We ran RPBE on Cl substituting for Al at the coincidence interface of IrAl(110) with Ta-terminated WC-type TaN(0001) (interfacial solute density of one atom per 1.14 nm², 9:16 surface cells in coincidence at 5.9°, TaN side strained by -0.4% and -4.2%) (remark: not checked against measurements; an idealized interface, with no sites tried inside the TaN) and found that its segregation energy from a substitutional site in bulk IrAl (negative if bound) (most stable site) is -1.72 eV. When Cl-for-Al substitution at the Σ5 (310)[001] symmetric tilt grain boundary in IrAl of CsCl type (on the Al site under the strongest compression, 1 solute/0.85 nm²) is calculated with r2SCAN (remark: not checked against measurements), the segregation energy from a substitutional site in bulk IrAl (negative if bound) is 0.65 eV. When copper substituted for aluminum at the coincidence interface of IrAl(110) and oxygen-terminated alpha-quartz SiO2(0001) (interfacial solute density of one atom per 1.27 nm², 10:6 surface cells in coincidence at 0°, SiO2 side strained by 1.4% and -0.6%) is calculated with RPBE (remark: not checked against measurements; an idealized interface, with no sites tried inside the SiO2; the partner has distorted), the segregation energy from a substitutional site in bulk IrAl (negative if bound) (most stable site) is 0.66 eV.